Simulation summary

* ZrPbO4 in I-4m2: SevenNet-l3i5 (machine-learned potential) elastic stiffness coefficient c44 14.57 GPa, Poisson's ratio (Hill) 0.411
* PtCoO2 in R-3m: PET-OMAD-S (machine-learned potential) elastic stiffness coefficient c44 72.33 GPa, Poisson's ratio (Hill) 0.323, polycrystalline P-wave velocity 5.797 km s⁻¹, S-wave velocity of the polycrystalline material 2.966 km s⁻¹, elastic Debye temperature θD 458.1 K
* trigonal Cd4HgTe6Zn in P3m1: Stillinger-Weber (force field) elastic stiffness coefficient c44 16.40 GPa, Poisson's ratio (Hill) 0.314, polycrystalline P-wave velocity 3.351 km s⁻¹, S-wave velocity of the polycrystalline material 1.746 km s⁻¹, elastic Debye temperature θD 181.5 K
* rhombohedral Pb4S4SeSn in R3m: SevenNet-l3i5 (machine-learned potential) elastic stiffness coefficient c44 33.95 GPa, Poisson's ratio (Hill) 0.305, polycrystalline P-wave velocity 3.400 km s⁻¹, S-wave velocity of the polycrystalline material 1.801 km s⁻¹, elastic Debye temperature θD 199.1 K
* rhombohedral CaO3Ta in R3c: MACE-MPA-0 (machine-learned potential) elastic stiffness coefficient c44 74.65 GPa, Poisson's ratio (Hill) 0.361, polycrystalline P-wave velocity 5.899 km s⁻¹, S-wave velocity of the polycrystalline material 2.752 km s⁻¹, elastic Debye temperature θD 395.8 K
* trigonal Al4In2P3Sb3 in P3m1: PET-OMAD-S (machine-learned potential) elastic stiffness coefficient c44 24.40 GPa, Poisson's ratio (Hill) 0.292, empirical-model Hv 4.264 GPa, polycrystalline P-wave velocity 4.787 km s⁻¹, S-wave velocity of the polycrystalline material 2.593 km s⁻¹, elastic Debye temperature θD 290.0 K
* BaCa2PSb in P4mm: PET-MAD-S 1.6 (machine-learned potential) elastic stiffness coefficient c44 12.60 GPa, Poisson's ratio (Hill) 0.266, polycrystalline P-wave velocity 3.958 km s⁻¹, S-wave velocity of the polycrystalline material 2.235 km s⁻¹, elastic Debye temperature θD 220.3 K
* W2GaSi3 in P4mm: PET-OMat-S (machine-learned potential) elastic stiffness coefficient c44 160.2 GPa, Poisson's ratio (Hill) 0.227, polycrystalline P-wave velocity 5.990 km s⁻¹, S-wave velocity of the polycrystalline material 3.560 km s⁻¹, elastic Debye temperature θD 485.5 K
* cubic Al2Pd in Fm-3m: DFT (r2SCAN) elastic stiffness coefficient c44 42.99 GPa, Poisson's ratio (Hill) 0.357, polycrystalline P-wave velocity 5.773 km s⁻¹, S-wave velocity of the polycrystalline material 2.721 km s⁻¹, elastic Debye temperature θD 353.8 K
* cubic Hf2MoPd in Fm-3m: DFT (LDA) elastic stiffness coefficient c44 76.80 GPa, Poisson's ratio (Hill) 0.316, polycrystalline P-wave velocity 4.657 km s⁻¹, S-wave velocity of the polycrystalline material 2.418 km s⁻¹, elastic Debye temperature θD 313.6 K
* rhombohedral AgCu3MgSn in R3m: PET-OMAD-S (machine-learned potential) elastic stiffness coefficient c44 39.62 GPa, Poisson's ratio (Hill) 0.314, polycrystalline P-wave velocity 4.403 km s⁻¹, S-wave velocity of the polycrystalline material 2.293 km s⁻¹, elastic Debye temperature θD 307.5 K
* RbKZn2As2 in P-3m1: PET-OMAD-S (machine-learned potential) elastic stiffness coefficient c44 15.09 GPa, Poisson's ratio (Hill) 0.227, polycrystalline P-wave velocity 3.997 km s⁻¹, S-wave velocity of the polycrystalline material 2.375 km s⁻¹, elastic Debye temperature θD 261.7 K
* rhombohedral Al4BiGaP4 in R3m: PET-OMat-S (machine-learned potential) elastic stiffness coefficient c44 32.09 GPa, Poisson's ratio (Hill) 0.276, polycrystalline P-wave velocity 5.545 km s⁻¹, S-wave velocity of the polycrystalline material 3.085 km s⁻¹, elastic Debye temperature θD 360.4 K
* rhombohedral HSbSr in R3m: PET-OMat-S (machine-learned potential) elastic stiffness coefficient c44 21.07 GPa, Poisson's ratio (Hill) 0.278, polycrystalline P-wave velocity 3.260 km s⁻¹, S-wave velocity of the polycrystalline material 1.808 km s⁻¹, elastic Debye temperature θD 200.4 K
* tetragonal Al2CuTi in P4/mmm: PET-OMat-S (machine-learned potential) elastic stiffness coefficient c44 89.66 GPa, Poisson's ratio (Hill) 0.243, polycrystalline P-wave velocity 6.676 km s⁻¹, S-wave velocity of the polycrystalline material 3.889 km s⁻¹, elastic Debye temperature θD 524.3 K
* hexagonal LaPdSi in P-6m2: PET-MAD-S 1.6 (machine-learned potential) elastic stiffness coefficient c44 30.99 GPa, Poisson's ratio (Hill) 0.353, polycrystalline P-wave velocity 4.164 km s⁻¹, S-wave velocity of the polycrystalline material 1.985 km s⁻¹, elastic Debye temperature θD 236.2 K
* Zn8S6SeTe in R3m: DFT-PBEsol elastic stiffness coefficient c44 26.94 GPa, Poisson's ratio (Hill) 0.306, polycrystalline P-wave velocity 4.953 km s⁻¹, S-wave velocity of the polycrystalline material 2.620 km s⁻¹, elastic Debye temperature θD 318.1 K
* rhombohedral Al2As2Ga3N3 in R3m: PET-OMAD-S (machine-learned potential) elastic stiffness coefficient c44 46.95 GPa, Poisson's ratio (Hill) 0.322, empirical-model Hv 6.644 GPa, polycrystalline P-wave velocity 5.773 km s⁻¹, S-wave velocity of the polycrystalline material 2.961 km s⁻¹, elastic Debye temperature θD 399.9 K
* tetragonal CdPb4S5 in I4/m: PET-OMat-S (machine-learned potential) elastic stiffness coefficient c44 15.81 GPa, Poisson's ratio (Hill) 0.311, polycrystalline P-wave velocity 3.462 km s⁻¹, S-wave velocity of the polycrystalline material 1.814 km s⁻¹, elastic Debye temperature θD 204.0 K
* trigonal C3Si2V in P3m1: hybrid DFT (HSE06) elastic stiffness coefficient c44 -112.7 GPa, maximum local spin moment 0.848 Bohr magnetons
* trigonal Al3As6Ga2Tl in P3m1: DFT-PBEsol elastic stiffness coefficient c44 27.50 GPa, Poisson's ratio (Hill) 0.278, polycrystalline P-wave velocity 4.656 km s⁻¹, S-wave velocity of the polycrystalline material 2.583 km s⁻¹, elastic Debye temperature θD 297.1 K
* hexagonal In2IrZn in P6_3/mmc: PET-OMAD-S (machine-learned potential) elastic stiffness coefficient c44 35.18 GPa, Poisson's ratio (Hill) 0.349, polycrystalline P-wave velocity 4.015 km s⁻¹, S-wave velocity of the polycrystalline material 1.935 km s⁻¹, elastic Debye temperature θD 246.4 K
* rhombohedral Ba3In4O9 in R3: MACE-MPA-0+D3(BJ) (machine-learned potential) elastic stiffness coefficient c44 30.31 GPa, Poisson's ratio (Hill) 0.314, polycrystalline P-wave velocity 5.033 km s⁻¹, S-wave velocity of the polycrystalline material 2.621 km s⁻¹, elastic Debye temperature θD 348.3 K
* trigonal I6NaRb2Rh in P-3m1: PET-MAD-S 1.6 (machine-learned potential) elastic stiffness coefficient c44 1.45 GPa, highest Γ-point phonon frequency of the simulation cell 208.1 1/cm, Poisson's ratio (Hill) 0.306, polycrystalline P-wave velocity 1.843 km s⁻¹, S-wave velocity of the polycrystalline material 0.974 km s⁻¹, elastic Debye temperature θD 93.89 K